Simulation summary

Compound; Method; Remark; Adatom migration barrier for hopping in the most favourable direction [eV]
single Co adatom on 1 ML pseudomorphic Rh/Ru(0001); DFT (PBEsol); "not checked against measurements; the added element's arrangement is assumed"; 0.232
single Cu adatom on a 1.5% biaxially stretched Cu(111) surface; r²SCAN+rVV10; not checked against measurements; 0.063